Computed values

* (CH3)2NNH2* → CH3N(CH2)NH2* + H* on Ru(0001) precovered with 5.9 CH3/nm², 1.02 nm² cell: harmonic transition-state theory on optB88-vdW//rev-vdW-DF2 (remark: the same calculation in rev-vdW-DF2 missed its lab check on clean surfaces' barriers; any barrier to entering the layer is left out; may be too fast, as any rise to the separated fragments isn't counted) log10 of the reactive sticking probability at 300 °C, assuming no blocking by the layer -0.7